Computed values

r2SCAN+U shifted to the HSE06 gap gives monoclinic RaWP2O8 (#12) a refractive index extrapolated to infinite wavelength of 1.79, an ε_inf of 3.21, an index of refraction at 589 nm of 1.82, a double refraction at long wavelengths of 0.058, a birefringence Δn at 589 nm of 0.066 and an energy at which direct absorption first reaches 1 per micrometre of 3.58 eV.

r2SCAN+rVV10 shifted to the HSE06 gap predicts that triclinic Cs2ThS4H2 (#2) has a refractive index extrapolated to infinite wavelength of 2.00, an ε_inf of 3.98, an index of refraction at 589 nm of 2.07, a double refraction at long wavelengths of 0.135, a birefringence Δn at 589 nm of 0.164 and an Abbe value of 18.

r2SCAN+rVV10 shifted to the HSE06 gap predicts that rhombohedral SmTlSe2 (#166) has a refractive index extrapolated to infinite wavelength of 2.76, an ε_inf of 7.60, an index of refraction at 589 nm of 3.04, a double refraction at long wavelengths of 0.061, a birefringence Δn at 589 nm of 0.082 and an energy at which direct absorption first reaches 1 per micrometre of 2.61 eV.

r2SCAN+rVV10 shifted to the HSE06 gap predicts that monoclinic PaSrK2S4 (#10) has a refractive index extrapolated to infinite wavelength of 2.04, an ε_inf of 4.16, an index of refraction at 589 nm of 2.17, a double refraction at long wavelengths of 0.111, a birefringence Δn at 589 nm of 0.219 and an energy at which direct absorption first reaches 1 per micrometre of 2.16 eV.

r2SCAN+U shifted to the HSE06 gap predicts that monoclinic VCaF5 (#14) has a refractive index extrapolated to infinite wavelength of 1.47, an ε_inf of 2.17, an index of refraction at 589 nm of 1.48, a double refraction at long wavelengths of 0.045, a birefringence Δn at 589 nm of 0.048 and an Abbe value of 69.

r2SCAN+rVV10 shifted to the HSE06 gap gives monoclinic TiBiO3Cl (#12) a refractive index extrapolated to infinite wavelength of 2.27, an ε_inf of 5.14, an index of refraction at 589 nm of 2.36, a double refraction at long wavelengths of 0.126, a birefringence Δn at 589 nm of 0.146 and an Abbe value of 19.

r2SCAN+rVV10 shifted to the HSE06 gap predicts that monoclinic Sr2GeAs2 (#14) has a refractive index extrapolated to infinite wavelength of 3.28, an ε_inf of 10.8, an index of refraction at 589 nm of 3.55, a double refraction at long wavelengths of 0.294, a birefringence Δn at 589 nm of 1.411 and an energy at which direct absorption first reaches 1 per micrometre of 1.33 eV.

r2SCAN+U shifted to the HSE06 gap gives rhombohedral CuCo2Fe3P6O24 (#146) a refractive index extrapolated to infinite wavelength of 2.16, an ε_inf of 4.64, an index of refraction at 589 nm of 2.68, a double refraction at long wavelengths of 0.060, a birefringence Δn at 589 nm of 0.261 and an energy at which direct absorption first reaches 1 per micrometre of 1.80 eV.